Computed values

Within r²SCAN+rVV10, the reaction Si-H* + HfCp(OMe)3 → Si-Hf(C5H5)(OMe)2* + MeOH (HfCp(OMe)3 = (cyclopentadienyl)trimethoxohafnium) on Si(100)-(2×1), with one H on each dimer atom (1.18 nm² cell) is found to have a newly formed Hf-Si bond length in the product of 2.75 Å.